Formula & Symmetry & Method & Energy separation between the two highest valence bands [eV] \\
\hline
LiIn2S3I & Cm & r2SCAN+rVV10 & 0.29 \\
TlIO4 & I41/a & DFT (r2SCAN) & 0.14 \\